Calculated properties

With detailed balance with unit sticking on rev-vdW-DF2, we obtain for Al(iPr-amd)(CH3)2 adsorbed on Al/Cu-terminated η2-CuAl(001) (axes b < c < a) (iPr-amd: N,N'-diisopropylacetamidinate) (remark: this method missed its lab check on binding energies) a log10 of the desorption rate constant in s⁻¹ (200 °C) of 9.1, a log10 of the desorption rate constant in s⁻¹ (300 °C) of 11.4 and a log10 of the desorption rate constant in s⁻¹ (400 °C) of 12.9. With detailed balance with unit sticking on rev-vdW-DF2, we obtain for IrF6 adsorbed on Ir(100) (remark: this method missed its lab check on binding energies) a log10 of the desorption rate constant in s⁻¹ (200 °C) of -8.7, a log10 of the desorption rate constant in s⁻¹ (300 °C) of -4.4 and a log10 of the desorption rate constant in s⁻¹ (400 °C) of -1.4. Calculations on Ni(acac)2 adsorbed on Al-terminated Ni2Al3(10-11) (acac: acetylacetonate) with detailed balance with unit sticking on r2SCAN+rVV10//rev-vdW-DF2 (remark: the same calculation in rev-vdW-DF2 missed its lab check on binding energies) yield a log10 of the desorption rate constant in s⁻¹ (200 °C) of -41.7, a log10 of the desorption rate constant in s⁻¹ (300 °C) of -31.1 and a log10 of the desorption rate constant in s⁻¹ (400 °C) of -23.6. With detailed balance with unit sticking on optB88-vdW//rev-vdW-DF2, we obtain for NO adsorbed on Rh(100) (remark: the same calculation in rev-vdW-DF2 missed its lab check on binding energies) a log10 of the desorption rate constant in s⁻¹ (200 °C) of -11.6, a log10 of the desorption rate constant in s⁻¹ (300 °C) of -6.7 and a log10 of the desorption rate constant in s⁻¹ (400 °C) of -3.3. Calculations on AlH2F* on Al/Ru-terminated RuAl(110) with detailed balance with unit sticking on rev-vdW-DF2 (remark: this method missed its lab check on binding energies) yield a log10 of the desorption rate constant in s⁻¹ (200 °C) of -23.3, a log10 of the desorption rate constant in s⁻¹ (300 °C) of -16.4 and a log10 of the desorption rate constant in s⁻¹ (400 °C) of -11.7.